Compound, Space group, Case, Theory, Remark, Result
an interstitial O2 molecule in amorphous In-Ga-Zn oxide (In:Ga:Zn = 2:1:2), -, -, HISS, "a learned potential made the glass; not checked against measurements, and a related check on crystals missed", standard deviation over sites beside voids of the effective correlation energy U 0.48 eV
monoclinic HfO2, P21/c, "interstitial Fe, net spin 3 μB at charge +3 and 4 μB at charge +2", DD-r²SCAN, "a lower electronic state was found; such barriers missed their lab check, and real ones can be far lower", classical capture barrier from the configuration-coordinate curves (electron capture at charge +3) 1.64 eV; Marcus capture barrier (electron capture at charge +3) 1.71 eV
unpassivated Ge(100) reconstructed into asymmetric dimers with p(2×2) periodicity, -, "band of the C-H stretch of CH3 bonded to N (the highest in wavenumber of 3 such; 3 modes per cell) at the reacting site after the step Hf(NMe2)4 → Hf(NMe2)3* + NMe2*, A_cell = 1.3 nm²", r²SCAN+rVV10, the product may have lower forms, harmonic wavenumber (intensity-weighted mean) 2971 cm-1; anharmonic wavenumber (Morse estimate) 2835 cm-1; harmonic wavenumber with D in place of H 2191 cm-1
amorphous indium zinc oxide with an atomic In:Zn ratio of 1:3, -, "O atom (bonded to 4 Zn; 3.89 Å from the defect) at an O vacancy holding two H (charge +2; as one H on metal and a hydroxyl; the missing O was bonded to 1 In and 3 Zn; nearest metals In at 1.9 Å, Zn at 2.2 Å, Zn at 2.2 Å, Zn at 2.3 Å and In at 3.3 Å)", HSE06 on r²SCAN geometries, such values missed their lab check; a learned potential made the glass, quadrupole coupling C_Q of ¹⁷O 3.62 MHz
α-Al2O3, R-3c, "Ca on Al's site next to interstitial H, charge 0, atom: O with 1 H at 0.98 Å, 3 Al at 1.91 to 2.14 Å and 1 Ca at 2.37 Å, 1.0 Å from the defect", HSE06 ΔSCF on r²SCAN geometries, such values missed their lab check, core-level O 1s binding-energy shift (relative to the perfect crystal) 1.96 eV
amorphous indium zinc oxide with an atomic In:Zn ratio of 5:1, -, "In atom (bonded to 5 O and 1 H; to 5 O without the defect; 2.40 Å from the defect) at an O vacancy holding one H (charge +1; as H on metal; the missing O was bonded to 4 In; nearest metals In at 2.1 Å, In at 2.2 Å, In at 2.2 Å, In at 2.4 Å and In at 3.8 Å)", DFT (r2SCAN), "not checked against measurements; a learned potential made the glass; includes a lasting rearrangement of the glass; without the cell's charged background, about 0.2 eV higher per unit of positive charge; with the core hole its sign may differ", initial-state In 1s binding-energy shift (relative to its element's mean in the defect-free film) 0.22 eV; initial-state In 1s binding-energy shift (relative to the same atom without the defect) 0.19 eV
one CO molecule on free-standing monolayer 1H-MoS2 with a hole of one ring (three Mo and three S columns), -, in its physisorption well, HSE06-D3(BJ) on r²SCAN+rVV10 geometries, the molecule can also react with the sheet, size of the largest atomic moment that opposes the main one (in its PAW sphere) 0.44 μB; size of the largest atomic moment (in its PAW sphere) 0.66 μB; calculated gap between the filled and empty levels at Γ (in a periodic sheet of 72 atoms) 0.87 eV
F diffusion along the coincidence interface between W (110) and the N-terminated (111) face of TiN, -, "surface cell ratio 14:13, misorientation 0.8°, ε1 = 0.8% and ε2 = -2.2% in TiN", DFT (PBEsol), "the same calculation in r2SCAN missed its lab check; an idealized interface; metastable, as the host can rebuild around the defect", "activation energy including any defect formation (along [-111]) 2.93 eV; activation energy including any defect formation (along [1-12]) 2.93 eV; activation energy in the easiest direction minus the bulk's 1.89 eV; activation energy in the easiest direction minus the bulk's, plus the segregation energy -1.34 eV"
polar o-HfO2 co-doped on the cation sublattice with Y (6.25%) and Nb (6.25%), -, "ε = -2% (biaxial), (001) film, Hf28Y2Nb2O64 SQS supercell, uniform P reversal, oxygen moving across the cation planes via a Pbcm structure", r²SCAN+rVV10, -, mean travel of the anions relative to the cations 0.681 Å; effective charge of an anion over its travel -1.97 e
3C-SiC, F-43m, "P on Si's site next to a vacancy of C, 3C polytype, charge +2, spin 1/2, about C3v symmetry, nucleus: P with 3 C at 1.82 Å, part of the defect and with the most spin", hybrid DFT (HSE06), -, net spin on the atom (in its Voronoi cell) 0.339 electrons; net s spin on the atom (in its PAW sphere) 0.050 electrons; net p spin on the atom (in its PAW sphere) 0.202 electrons; net d spin on the atom (in its PAW sphere) 0.002 electrons
(101) surface of α-cristobalite SiO2 with 4.9 Q³ silanols/nm², -, "band of the rock of CH3 bonded to N (the highest in wavenumber of 3 such; 3 modes per cell) at the reacting site before the step O-Mo(NMe2)3* → O-MoH(NMe2)2* + MeN=CH2 (earlier: Mo(NMe2)4 binds at O-H and loses NMe2 as HNMe2), A_cell = 1.6 nm²", r²SCAN+rVV10, -, share of the named motion in the band 68 %
bare RuAl(110), -, "ordered monolayer of the carboxylic acid C11H5F17O2 (R-COOH → RCOO* + ½ H2, R = 1H,1H,2H,2H-perfluorodecyl), 2.28 molecules per nm², 2 per cell", r²SCAN+rVV10 on rev-vdW-DF2 geometries, this kind of calculation missed its lab check; r2SCAN+rVV10's magnetism here may be an artefact; such changes were mostly too negative, change in work function on coating -0.50 eV